{"compound": "Ir3Sn4", "space_group": "No. 166", "method": "DFT-r2SCAN", "unscreened Drude plasma energy [eV]": 5.24, "minimum unscreened ħω_p over polarizations [eV]": 2.83, "lowest volume plasmon energy Ep [eV]": 16.50, "plasmonic quality factor −ε1/ε2 at 633 nm": 0.09, "solar absorptivity of the opaque material [%]": 43, "fraction of daylight transmitted by a 10-nm-thick film [%]": 34}
{"compound": "AgCr2O6", "space_group": "P-1", "method": "r2SCAN+U", "C45 [GPa]": -0.6, "C46 [GPa]": -0.3, "C56 [GPa]": 0.3}
{"compound": "YPd4CuZn2", "space_group": "No. 166", "method": "DFT-r2SCAN", "nearest-neighbour bond length d(Pd–Cu) [angstrom]": 2.49, "nearest-neighbour bond length d(Pd–Zn) [angstrom]": 2.61, "nearest-neighbour bond length d(Y–Pd) [angstrom]": 2.88}
{"compound": "PdGa8", "space_group": "No. 139", "method": "DFT-r2SCAN", "Bader partial charge averaged over Pd sites [e]": -0.57, "Bader partial charge averaged over Ga sites [e]": 0.07}
{"compound": "RbIrSe2", "space_group": "No. 164", "method": "r2SCAN+rVV10", "hole eff. mass (ab plane) [m₀]": 0.83, "effective mass of holes in the c direction [m₀]": 1.5}
{"compound": "ScNiIr", "space_group": "Imma", "method": "DFT-r2SCAN", "orbital-resolved DOS at EF for Sc 3d (eV⁻¹ per Sc atom)": 0.58, "orbital-resolved DOS at EF for Ni 3d (eV⁻¹ per Ni atom)": 0.91, "orbital-resolved DOS at EF for Ir 5d (eV⁻¹ per Ir atom)": 0.73}
{"compound": "Ba4Ga2Al3", "space_group": "No. 12", "method": "DFT-r2SCAN", "C11 [GPa]": 43.2, "C12 [GPa]": 11.7, "C13 [GPa]": 9.9, "C22 [GPa]": 62.5, "C23 [GPa]": 16.7, "C33 [GPa]": 35.4}
{"compound": "YNiPt", "space_group": "No. 189", "method": "DFT-r2SCAN", "Y 4d orbital occupancy per atom": 2.1, "centroid of the occupied Y 4d PDOS (EF = 0) [eV]": -2.77, "Ni 3d orbital occupancy per atom": 8.9, "centroid of the occupied Ni 3d PDOS (EF = 0) [eV]": -1.64, "Pt 5d orbital occupancy per atom": 9.0, "centroid of the occupied Pt 5d PDOS (EF = 0) [eV]": -3.51}
{"compound": "ScMgHfFe", "space_group": "P4mm", "method": "DFT-r2SCAN", "interband contribution to ε2 at 3 eV": 13, "interband contribution to ε2 at 5 eV": 7.3}
{"compound": "Ca2NiPtO6", "space_group": "P21/c", "method": "DFT-HSE06", "theoretical energy gap [eV]": 0.00}
{"compound": "HgUBr3", "space_group": "No. 148", "method": "r2SCAN+rVV10", "spin splitting between the valence band edges [eV]": 1.83, "energy separation between the spin-up and spin-down conduction band minima [eV]": 0.60}
{"compound": "HfTi3As2P2", "space_group": "No. 156", "method": "DFT-r2SCAN", "centroid of the occupied As 4p PDOS (EF = 0) [eV]": -3.40, "P 3p orbital occupancy per atom": 3.8, "centroid of the occupied P 3p PDOS (EF = 0) [eV]": -4.22}
{"compound": "Rb3Ag2F9", "space_group": "No. 164", "method": "DFT-HSE06", "theoretical lowest direct bandgap [eV]": 2.85}
{"compound": "Na4CaP2", "space_group": "No. 166", "method": "r2SCAN with spin–orbit coupling", "spin-orbit-induced spin splitting in the valence band [meV]": 0.00, "spin-splitting coefficient αVB [eV Å]": 0.00, "conduction band spin-splitting energy [meV]": 0.00, "CB spin-splitting coefficient α [eV Å]": 0.00}
{"compound": "Ti4Zn3Sn", "space_group": "No. 51", "method": "DFT-r2SCAN", "N(EF) including spin-orbit coupling [per eV per atom]": 0.46}
{"compound": "MnAl2Si", "space_group": "No. 194", "method": "DFT-r2SCAN", "magnetic moment per atom [Bohr magnetons per atom]": 0.00}